Computed values

MgHgS2 [Cm], Cu substituting for Mg (site 2 of 2), 1 in 8; HSE; lattice constant a 4.123 Å; lattice constant b 6.956 Å; lattice constant c 7.103 Å; mean distance from the doped site to its 4 nearest neighbours 2.333 Å; change in volume per atom -1.320 %
CdCoC2O6 [R-3], neutral O vacancy, 40-atom cell; HSEsol; calculated widest gap near the Fermi level 3.719 eV; calculated gap between filled and empty levels 3.719 eV; net spin moment of the cell 12 μB; largest spin moment on one atom 2.721 μB